{"compound": "AlBIn₂Sb₄", "space_group": "Amm2", "method": "DFT (LDA)", "mean density of states in a window of roughly ±0.2 eV centred on EF [states/eV per atom]": 0.060}
{"compound": "Bi₂Sc₃Se", "space_group": "Immm", "method": "optB88-vdW", "mean density of states in a window of roughly ±0.2 eV centred on EF [states/eV per atom]": 0.460}